Simulation summary

## Hf₀.₂₅Zr₀.₇₅O₂ (polar orthorhombic Pca2₁) doped with Sc on 12.5% of the cation sublattice and charge-balanced by vacancies on 3.12% of O sites, stress-free, one quasi-random Zr21Hf7Sc4O62 cell, single domain, axis 1 the long one and 3 along the polarization as counted from fluorite
PBEsol results
remark: not checked against measurements; functionals disagree widely
piezoelectric modulus e33: -0.27 C/m2

## (0001)-oriented wurtzite-phase ZnO, surface-hydroxylated to 5.6 bridging OH groups/nm², surface Zn atom (bonded to 4 O; 1.3 Å below the adsorbate-free surface's top heavy atom; one of 2 alike) beside the adsorbed product of the step O-H* + Ti(OiPr)4 → O-Ti(OiPr)3* + iPrOH, coverage 0.92 per nm²
r²SCAN+rVV10 results
remark: the slab has an unscreened polarization field; the product may have lower forms
length of the shortest zinc–oxygen bond: 1.96 Å
longest Zn-O bond distance: 2.10 Å

## CH₂CCH* → CH₂CC* + H* on Al/Cu-terminated θ-CuAl₂(101)
rev-vdW-DF2 results
remark: this method missed its lab check
forward activation barrier from the adsorbed reactant: 1.54 eV

## wurtzite GaN, lithium-for-gallium substitution next to a phosphorus-for-nitrogen substitution, charge +1, spin 1/2, about C1 symmetry, nucleus: P with 1 N at 1.75 Å, 1 Li at 2.28 Å and 2 Ga at 2.32 to 2.33 Å, part of the defect and with the most spin
HSE06 results
remark: this charge is never the stable one; the isotropic part lacks core polarization
eigenvalue of A(³¹P) closest to zero: 109 MHz
middle principal phosphorus-31 HFC value by magnitude: 111 MHz
largest-magnitude eigenvalue of A(³¹P): 678 MHz

## zinc-blende ZnS, silicon-for-zinc substitution, with the pure elements as reservoirs
r²SCAN with HSE06 band edges results
remark: not checked against measurements
formation energy for EF in the middle of the band gap: 2.18 eV
equilibrium charge state for a mid-gap Fermi level: 2 e

## O-precovered Ru(0001) (0.25 ML, hcp sites, 2×2), F atom (bonded to 2 Ru of the surface) of the adsorbed product of the step WF6 → WF5* + F*, coverage 0.99 per nm²
r²SCAN ΔSCF on r²SCAN+rVV10 geometries results
remark: its lab check passed, but had no case like this; the product may have lower forms
F 1s BE (vs. EF, one-point calibration to experiment): 682.79 eV

## lone Bi adatom at a square-microfaceted A step on Ir(111)
PBEsol results
remark: the same calculation in r2SCAN+rVV10 missed its lab check on metal adatoms
E_ads at the step foot (vs. free atom, negative = bound): -5.694 eV

## SiOₓ (amorphous, x = 1.5, cell formula Si₄₄O₆₆), one HF molecule, at one cell's bottleneck, in a ring of 7 Si and 5 O atoms, centred 2.16 Å from the nearest atom of the undisturbed glass, closest contact H to O 1.61 Å
transition-state theory on r²SCAN+rVV10 results
remark: not checked against measurements; the glass is a bond-switching model; uncertain by an order of magnitude or more; a real film may be far more permeable
log10 P at 200 °C for that cell (dilute-gas permeability P in mol/(m·s·Pa)): -15.7
log10 P at 400 °C for that cell (dilute-gas permeability P in mol/(m·s·Pa)): -15.6
log10 P at 900 °C for that cell (dilute-gas permeability P in mol/(m·s·Pa)): -15.3

## amorphous ternary oxide containing indium and zinc in a mole ratio of 1 to 2, In atom (with a share of the trapped electrons; neighbours O at 2.16, 2.20, 2.21 and 2.39 Å; nearest metal Zn at 2.83 Å; 1.82 Å from the defect) at an O vacancy with one H 2.4 Å away (charge -1; as H on metal; the missing O was bonded to 2 In and 2 Zn; the metals nearest to the vacant site are In at 1.8 Å, Zn at 2.2 Å, In at 2.4 Å, Zn at 2.4 Å and Zn at 3.5 Å)
r2SCAN results
remark: a learned potential made the glass; it may ionize in a larger cell; metals trap two of the electrons, and in HSE06 such forms are almost never as stable as charge +1
s-electron gain inside the atomic sphere vs. the same atom with no defect: 0.16

## In₂O₃ in the amorphous phase, O atom (bonded to 3 In; 3.80 Å from the defect) at an O vacancy with one H 2.5 Å away (charge -1; as H on metal; the missing O was bonded to 3 In; the metals nearest to the vacant site are In at 1.7 Å, In at 2.0 Å, In at 2.5 Å, In at 3.3 Å and In at 4.0 Å)
r2SCAN results
remark: such values missed their lab check; a learned potential made the glass; it may ionize in a larger cell; metals trap two of the electrons, and in HSE06 such forms are almost never as stable as charge +1
oxygen-17 quadrupolar coupling C_Q: 4.36 MHz
asymmetry parameter η of the electric field gradient tensor: 0.39

## α-cristobalite SiO₂(101) slab bearing 4.9 single silanols (≡Si-OH) per square nanometer of surface, band of the rock of CH3 bonded to N (mixed with the antisymmetric N-C stretch of CH3 bonded to N; the 2nd highest in wavenumber of 3 such; 8 modes per cell) at the reacting site after the step O-H* + Mo(NMe2)4 → O-Mo(NMe2)3* + HNMe2, 1.6 nm² cell
rev-vdW-DF2 results
remark: such values missed their lab check in r2SCAN+rVV10; the product may have lower forms
intensity-weighted centroid of the harmonic frequencies: 1031 cm-1

## pristine Ge(100) in the p(2×2) asymmetric-dimer structure, one impact of a neutral 15 eV Ar atom, incident along the normal, aimed at a point 0.1 Å from the middle of the widest gap between the top atoms, on a line that passes 1.88 Å from Ge 1.6 Å below the top and 0.26 Å from Ge 3.0 Å below the top, slab at 0 K, at the moment of the greatest force on the projectile
r2SCAN results
remark: not checked against measurements; one trajectory, not a mean
potential energy with respect to the substrate at rest and the projectile at infinite separation: 10.80 eV

## the gas-phase abstraction MoHCp(CO)3 + Cl → MoCp(CO)3 + HCl
r²SCAN-D4//ωB97X-D3(BJ) results
remark: the same calculation in ωB97M-V missed its lab check on transition metals' reaction enthalpies
enthalpy of reaction at 298 K: -147.1 kJ mol⁻¹

## N on O's site near the interface of SiO2 on the polar faces of GaN, 1.3 Å into the amorphous SiO2 from interface 1, the Ga face, (0001), of GaN against SiO2, at a site bonded to 1 Ga + 1 Si
r2SCAN results
remark: one site in one model; the same calculation in HSE06 missed its lab check
0/-1 trap level above the GaN valence band edge: 1.49 eV

## bare TiN (100) substrate, C atom (in C4H12NSi; bonded to N and 3 C) of the adsorbed product of the step SiH2(NHtBu)2 → SiH2(NHtBu)* + NHtBu*, coverage 0.86 per nm²
RPBE ΔSCF on r²SCAN+rVV10 geometries results
remark: its lab check passed, but had no case like this; the program warned about the relaxation's electronic state; the product may have lower forms; the hole is probably overscreened in this small cell
C 1s BE (vs. EF, one-point calibration to experiment): 287.61 eV

## amorphous InGaZnO4 (cooled at 3 K/ps), O atom (neighbours Ga at 1.74 Å (which has 3 O), Zn at 1.95 Å (4 O), Zn at 2.00 Å (4 O); 3.03 Å from the defect) at an O vacancy (charge +2; the missing O was bonded to 1 In, 1 Ga and 1 Zn; nearest metals Zn at 2.2 Å, Ga at 2.5 Å, In at 2.7 Å, Ga at 3.2 Å and In at 3.4 Å), 1 eV broadening, energy scale calibrated to ZnO's measured peak
r²SCAN with half a core hole results
remark: not checked against measurements; a learned potential made the glass
O K-edge absorption cross section at the 1st of 4 peaks: 0.87 Mb
O K-edge absorption cross section at the 2nd of 4 peaks: 0.86 Mb
O K-edge absorption cross section at the 3rd of 4 peaks: 1.00 Mb
cross section at the 4th of 4 maxima in the O K-edge XANES: 0.66 Mb

## Hf1 O4 Zr1 (Pc), silicon-for-hafnium substitution next to an oxygen vacancy defect, polar orthorhombic phase, Hf and Zr in alternate (001) planes, charge -1, spin 1/2, on the O site with 2 Hf and 1 Zr at a mean 2.11 Å, about C1 symmetry, nucleus: Hf with 6 O at 2.01 to 2.28 Å, 3.29 Å from the atom with the most spin
HSE06 results
remark: the isotropic part lacks core polarization
principal component of A(¹⁷⁷Hf) with the smallest absolute value: 21.3 MHz
principal component of A(¹⁷⁷Hf) with the second-largest magnitude: 22.6 MHz
principal component of A(¹⁷⁷Hf) with the largest absolute value: 31.0 MHz

## O interstitial in amorphous In-Ga-Zn-O (In:Ga:Zn = 1:2:1), at a site where it rests at charge 0 as a peroxide ion, with O bonded to Ga at 1.87 Å, Zn at 2.22 Å, and O bonded to Zn at 1.96 Å, In at 2.15 Å
r2SCAN results
remark: a learned potential made the glass; not checked against measurements, and a related check on crystals missed; the RPA puts such levels lower in energy; one site in one model; includes a lasting rearrangement of the glass
Ec − ε(0/2−): 0.95 eV

## cubic Ni1 Si2 (Fm3̄m), oxygen hopping between interstitial positions
RPBE on rescaled r²SCAN geometries results
remark: not checked against measurements
migration barrier for 3D diffusion without ZPE correction: 0.86 eV
3D diffusion barrier with r2SCAN zero-point correction: 0.82 eV

## a single Si adatom on Pt(100)
r²SCAN+rVV10 results
remark: this method missed its lab check on barriers
adatom migration barrier for hopping in the most favorable direction: 1.584 eV

## hydroxylated α-Al₂O₃ (0001) with terminal and bridging OH densities of 5.1 and 5.1 nm⁻² respectively, reaction O-H* + SiH(NMe2)3 → O-SiH(NMe2)2* + HNMe2 (first ligand exchange), 1.37 nm² cell
rev-vdW-DF2//r²SCAN+rVV10 results
remark: not checked against measurements
adsorption energy of the reactant before it reacts (negative values mean binding): -0.89 eV
reaction energy from separated reactants to separated products: -1.04 eV
overall reaction energy at the best site found, separated reactants to separated products: -1.13 eV
energy change from separated reactants to products still adsorbed on the surface: -1.37 eV
desorption energy E_des (gaseous product): 0.33 eV

## In4AsP3 (P-43m), interstitial Ni, an ordered alloy
r²SCAN+rVV10 with HSE06 band edges results
remark: a lower state may be missing
maximum stable charge state, q_max: 1 e
lowest stable net charge: 0.00 e

## HfSSe (S-Hf-Se upward) on HfSe₂, AbC AcB stacked heterobilayer, sites lettered from the bottom, anions in capitals, strained to a common lattice
optB86b-vdW results
remark: not checked against measurements
calculated bandgap energy: 0.34 eV

## diamond cubic Si (Fd3̄m), sulfur substitutional next to an interstitial hydrogen atom, in its lowest form at each charge
HSE06 results
defect relaxation volume for q = 0: 4.0 Å^3
slope of the defect formation energy versus biaxial strain in the (001) plane (tensile positive) for charge state 0: -31 meV/%
rate of change of the formation energy with uniaxial-stress tensile strain along [110], q = 0, lowest value over orientations: -21 meV/%
strain sensitivity of the defect formation energy under [110] uniaxial tensile stress, signed maximum over orientations (q = 0): -8 meV/%

## 4H-SiC (P6₃mc), vanadium-for-silicon substitution next to a carbon vacancy defect, 4H polytype, charge 0, spin 1/2, on the hexagonal site of C and the hexagonal site of Si, about Cs symmetry, nucleus: Si with 3 C at 1.86 to 1.90 Å, 2.79 Å from the atom with the most spin, mean of 2 alike
PBEsol on HSE06 geometries results
site spin magnetisation (Voronoi-cell integration): 0.050 electrons

## amorphous In-Zn oxide (In:Zn = 5:1), In atom (bonded to 5 O; 3.94 Å from the defect) at an O vacancy (charge +2; the missing O was bonded to 4 In; nearest metals In at 1.8 Å, In at 2.4 Å, In at 2.9 Å, In at 3.0 Å and Zn at 3.2 Å)
HSE06 on r²SCAN geometries results
remark: such values missed their lab check, which had only other elements; a learned potential made the glass
nuclear quadrupole interaction constant C_Q(¹¹⁵In): -291 MHz

## antiferrodistortive SrTiO₃, tantalum-for-titanium substitution, charge +1, atom: O with 1 Ta at 1.97 Å, 1 Ti at 2.00 Å and 4 Sr at 2.67 to 2.94 Å, 2.0 Å from the defect
PBEsol ΔSCF on r²SCAN geometries results
remark: such values missed their lab check
O 1s binding energy shift with respect to the corresponding site in the pristine bulk: 0.37 eV
O 1s BE shift referenced to the mean over O sites in the pristine host: 0.36 eV

## amorphous Ga2O3, O atom (neighbours Ga at 1.88 Å (which has 4 O), Ga at 1.91 Å (3 O), Ga at 1.95 Å (4 O); 2.7 Å from the defect) at an O vacancy holding one H (charge 0; as H on metal; the missing O was bonded to 3 Ga; nearest metals Ga at 1.9 Å, Ga at 2.1 Å, Ga at 2.1 Å, Ga at 3.1 Å and Ga at 3.6 Å)
HSE06 on r²SCAN geometries results
remark: not checked against measurements; a learned potential made the glass; this form is never the stable one in HSE06
oxygen-17 isotropic hyperfine coupling (HFC): -138 MHz
smallest-magnitude principal value of the ¹⁷O hyperfine tensor: -129 MHz
principal ¹⁷O HFCC (middle in magnitude): -130 MHz
largest-magnitude principal value of the ¹⁷O hyperfine tensor: -155 MHz

## a-In–Ga–Zn–O with cation ratio In:Ga:Zn = 1:1:4, Zn atom (bonded to 4 O; 3.97 Å from the defect) at an O vacancy with one H 3.8 Å away (charge -1; as H on metal; the missing O was bonded to 1 In, 1 Ga and 2 Zn; the metals nearest to the vacant site are Zn at 1.6 Å, In at 1.6 Å, Zn at 2.1 Å, Zn at 2.4 Å and Ga at 2.9 Å)
LAK on r²SCAN geometries results
remark: such values missed their lab check; a learned potential made the glass; it may ionize in a larger cell; metals trap two of the electrons, and in HSE06 such forms are almost never as stable as charge +1; the sign means little, as η is near 1
C_Q(⁶⁷Zn): 30.9 MHz

## bare hexagonal La₂O₃(0001), etch step *OH + *OH → *O + H2O(g) (H2O forming from OH and a neighbouring OH; once the site has reacted with 2 HBr), 1.20 nm² cell
HSE06-D3(BJ)//r²SCAN+rVV10 results
remark: not checked against measurements; the initial surface may have a lower form; the product is barely a minimum
energy barrier for the back reaction from the adsorbed product complex: 0.01 eV

## bare Mo(211) following bromine adsorption, 8.3 × 10¹⁴ cm⁻² Br added, removal of one surface atom as MoBr4(g), 0.97 nm² cell
RPBE//r²SCAN+rVV10 results
remark: not checked against measurements; an upper bound; r2SCAN+rVV10's magnetism here may be an artefact
E_rem, lowest value among the sites found, any ligands sourced from the surface: 4.91 eV

## c-BN, boron-on-nitrogen antisite, charge +1, spin 1/2, about Cs symmetry
PBEsol on HSE06 geometries results
remark: the ground state is unsure
total spin population on the B atoms: 0.68 electrons
total spin population on the N atoms: 0.32 electrons